According to r2SCAN meta-GGA, the (001) face of O2Zn (space group Pa-3) (film 4.9 angstroms in thickness) has an E_surf of 0.8 J/m2. At the GGA-PBEsol level, Au3CuSn4Sr2 (space group P1) shows an electronic density of states near the Fermi level (within about 0.4 eV) of 0.380 states/eV per atom and an energy relative to the composition-weighted average of SrCu2Sn2 and SrAu2Sn2 in their C2/m forms of 0.407 meV atom⁻¹.